| crystal | case | theory | remark | result |
|---|---|---|---|---|
| reaction Ti(CH3)Cl3* + SiH3* → Ti(CH3)Cl2* + SiH3Cl* on Si-terminated C49-TiSi2(021) (axes a < c < b) | - | harmonic transition-state theory on RPBE//rev-vdW-DF2 | the barrier may be too low, as DFT didn't follow the whole path; DFT didn't follow the whole path | log10 of the forward rate constant in s⁻¹ (200 °C, per site at unit coverages) -8.6; log10 of the forward rate constant in s⁻¹ (300 °C, per site at unit coverages) -5.3; log10 of the forward rate constant in s⁻¹ (400 °C, per site at unit coverages) -2.9 |
| the reaction CH3CH2C(O)CHCHCHCH* + O* → CH3CHC(O)CHCHCHCH* + OH* on Ir(111) | - | harmonic transition-state theory on rev-vdW-DF2 | this method missed its lab check on barriers; the barrier may be too low, as DFT didn't follow the whole path | log10 of the forward rate constant in s⁻¹ (200 °C, per site at unit coverages) 4.9; log10 of the forward rate constant in s⁻¹ (300 °C, per site at unit coverages) 6.2; log10 of the forward rate constant in s⁻¹ (400 °C, per site at unit coverages) 7.2; log10 of the backward rate constant in s⁻¹ (300 °C, per site at unit coverages) 5.4 |
| reaction RuO(chd)* → Ru(chd)* + O* on Ru(0001) | chd: 1,3-cyclohexadiene | harmonic transition-state theory on RPBE//rev-vdW-DF2 | the barrier may be far too high, as the path may not begin at the reactant's lowest pose | log10 of the forward rate constant in s⁻¹ (200 °C) 13.0; log10 of the forward rate constant in s⁻¹ (300 °C) 13.1; log10 of the forward rate constant in s⁻¹ (400 °C) 13.1; log10 of the backward rate constant in s⁻¹ (300 °C, per site at unit coverages) 6.9 |
| Al(Me-amd)Cl2* → AlCl2* + Me-amd* on Al/Co-terminated CoAl(110) | Me-amd: N,N'-dimethylacetamidinate | harmonic transition-state theory on optB88-vdW//rev-vdW-DF2 | the same calculation in rev-vdW-DF2 missed its lab check on barriers | log10 of the forward rate constant in s⁻¹ (200 °C) 11.7; log10 of the forward rate constant in s⁻¹ (300 °C) 12.0; log10 of the forward rate constant in s⁻¹ (400 °C) 12.1; log10 of the backward rate constant in s⁻¹ (300 °C, per site at unit coverages) 12.5; log10 of the reaction probability per collision from the gas (300 °C) 0.0 |